Calculations on monoclinic Mg₂BeS₃ [Cc] with HSE06 yield a computed band gap of 4.38 eV. With PBEsol+U, we obtain for monoclinic Ca₂HfZrP₄ [P2/m] a computed band gap of 0.00 eV. With TPSSh, we obtain for In2AlGaP2Sb2 [Cm] (-2.4% biaxial strain in the (010) plane, other dimensions held) a computed band gap of 1.25 eV. With HSE06, we obtain for CaCo2Ge2 [Fmmm] a computed band gap of 0.00 eV. Calculations on rhombohedral aluminium trichloride (AlCl₃) [R3̄] (at 4.5 GPa) with rVV10 yield a computed band gap of 4.96 eV. Calculations on trigonal In₂Al₄N₃As₃ [P3m1] with HSE06 yield a computed band gap of 0.00 eV. Calculations on ZrAgGa2 [P4/mmm] (at 1.5 GPa) with PBEsol yield a computed band gap of 0.00 eV. With LAK, we obtain for hexagonal HfZrMoN₃ [P6₃mc] a computed band gap of 0.00 eV. With HISS, we obtain for monoclinic CdZn₃W₄O₁₆ [P2] (+1% biaxial strain in the (100) plane) a computed band gap of 5.10 eV. Calculations on rhombohedral In₃Ga₄Sb₇ [R3m] with HSE06 yield a computed band gap of 0.18 eV. With r²SCAN, we obtain for Ti4ZnCoN2 [Amm2] (-1.2% biaxial strain in the (010) plane) a computed band gap of 0.00 eV. Calculations on trigonal Sn₂SSe₂Te [P3m1] with HSE06+D3(BJ) yield a computed band gap of 0.00 eV. With SCAN+rVV10, we obtain for V6Mo3MnCr2 [Cmmm] (-1.2% uniaxial strain along [010]) a computed band gap of 0.00 eV. With HSE03, we obtain for tetragonal TaAsP [P4/nmm] a computed band gap of 0.00 eV. With DD-r2SCANH, we obtain for tetragonal MgZn₄SSe₄ [I4̄m2] (+2% uniaxial strain along [001], other dimensions held) a computed band gap of 3.09 eV. With PBEsol, we obtain for monoclinic Y₆In₃PN₂ [C2/m] (on the lattice of Sc6In3PN2) a computed band gap of 0.00 eV. Calculations on rhombohedral LiFeSn₂O₆ [R3] with r2SCAN0 (remark: not the ground state) yield a computed band gap of 5.06 eV. With PBEsol, we obtain for rhombohedral Ba₃CaSi₈ [R32] a computed band gap of 0.00 eV. Calculations on tetragonal Hf₂InAl [I4̄m2] with rev-vdW-DF2 yield a computed band gap of 0.00 eV. Calculations on CsHgInBr6 [P312] with HSE12 yield a computed band gap of 3.74 eV. Calculations on GaAsO4 [C2221] (on the lattice of GaPO4) with HSE06 yield a computed band gap of 5.51 eV. Calculations on rhombohedral MgCd₄Te₅ [R3m] (+2.25% uniaxial strain along [1-100]) with r²SCAN yield a computed band gap of 1.30 eV. Calculations on orthorhombic GaAlAsSb [Pmc2₁] with TASK yield a computed band gap of 1.03 eV. With PBEsol, we obtain for GeSi7 [Cm] (on the lattice of SnSi7) a computed band gap of 0.52 eV. With PBEsol+DMFT, we obtain for Ru2PtAl3 [Cmmm] (at 4.5 GPa) a computed band gap of 0.00 eV. Calculations on MgHf2C [R3m] with vdW-DF2 yield a computed band gap of 0.00 eV. With M06-SX, we obtain for monoclinic Zn₂SSe [Cm] a computed band gap of 2.87 eV. With PBEsol, we obtain for tetragonal Ta₂MoW₅ [P4̄m2] a computed band gap of 0.00 eV. Calculations on Y3Sb2Te [P-3m1] with HSE12 yield a computed band gap of 0.00 eV. Calculations on orthorhombic Pt₂B [Pnnm] with HSE12 yield a computed band gap of 0.00 eV. Calculations on tetragonal MgBi₂O₆ [P4₂/mnm] (+0.5% biaxial strain in the (001) plane) with HSE06 yield a computed band gap of 1.19 eV. In the lab, unstrained MgBi2O6 (P42/mnm) shows an optical gap of 1.61 eV (diffuse reflectance). With WC, we obtain for tetragonal AuNiSn [P4/nmm] a computed band gap of 0.00 eV.